Simulation summary

adsorbate-free Mo (110) facet, Si atom (bonded to 3 Cl and Si; one of 2 alike) of intact adsorbed Si2Cl6, areal coverage of 0.89 per square nanometer / RPBE ΔSCF on r²SCAN+rVV10 geometries (remark: not checked against measurements; at best metastable, as a reacted form is lower) / Si 2p3/2 core-electron binding energy shift (ΔCEBE) from Si attached to 3 Cl and another Si in an isolated Si2Cl6 molecule, with the adsorbate-free slab's work function added: -2.16 eV
amorphous SiO2 bearing 4.1 OH groups per square nanometer, C atom (in a molecule with no bond to the surface; bonded to 2 H, N and C; one of 2 alike) of intact adsorbed trimethyl(pyrrolidino)silane, areal coverage of 0.69 per square nanometer / r²SCAN+rVV10 (remark: one small patch, and a learned potential made the glass; the surface is metastable, as it has a lower form; at best metastable, as a reacted form is lower) / C–H bond length: 1.09 Å / C–N bond length: 1.50 Å / C–C bond length: 1.54 Å / height z (z = 0 at the top heavy atom of the adsorbate-free surface): -0.1 Å
wurtzite-structure AlN containing 4.17 at.% zinc and 4.17 at.% tin relative to total cations, stress-free, Al44Zn2Sn2N48 SQS supercell, one configuration / DFT (LDA) (remark: the same calculation in r2SCAN+rVV10 missed its lab check) / electromechanical coupling coefficient k_t²: 7.6 %
AlCl3 on the bare (110) surface of rutile SnO2, non-dissociative adsorption, θ = 0.78 nm⁻² / ωB97M-V//r²SCAN+rVV10 (remark: not checked against measurements; partly dissociated, with a bond stretched by over 18%; depends on the slab's thickness) / adsorption energy using one-half the total energy of free Al2Cl6 as the zero: -2.95 eV